According to SevenNet-0 (machine-learned potential), Cu3In4 (C2/m) (remark: without LO-TO splitting) has a highest phonon wavenumber at q = 0 (without LO–TO splitting) of 214 cm⁻¹.
According to SevenNet-0 (machine-learned potential), Mo3GaC2 (P63/mmc) has an E_f of -0.15 eV per atom.